Computed values

[HSE06] Mn2IrN in P-6m2, (11-20) surface, 11.9 Å film: calculated bandgap = 0.00 eV
[HISS] Al3InAs3Sb in No. 8: calculated bandgap = 1.86 eV